Simulation summary

When the O atom (of those within 4 Å) whose 1s level changes most at an O vacancy holding one H (charge -1; with two electrons trapped on metals) in amorphous InGaZnO4 generated with a cooling rate of 3 K/ps is calculated with r2SCAN ΔSCF (remark: not checked against measurements; a learned potential made the glass; some sites may ionize in a larger cell; some sites include a lasting rearrangement of the glass; most sites are probably less stable than at charge +1), the 1σ width of the O 1s core-level shift (CLS) distribution for 19 sites is 0.42 eV.